| compound | space group | method | calculated minimum direct energy gap less the fundamental gap with the dielectric-dependent range-separated hybrid DD-RSH-CAM [eV] |
|---|---|---|---|
| beta-V2O5 | P21/m | DD-RSH-CAM | 0.33 |